Ge (Fd-3m) with Ti on 0.781% of the Ge sites (3.4×10²⁰ cm⁻³), periodic array of neutral dopants, at the undoped r2SCAN lattice, no spin-orbit coupling, conduction band edge taken at L / DFT (r2SCAN) (remark: not checked against measurements) / centre of the Ti d level in the conduction band measured from the top of the valence band: 0.790 eV / onset of the Ti d band within the conduction band, measured from the valence band top: 0.48 eV / upper limit of the conduction-band Ti d level above the valence band maximum (VBM): 1.52 eV / fractional occupation of the Ti d level in the conduction band: 0.0 % / Ti contribution to the Ti d-derived level in the conduction band: 61 %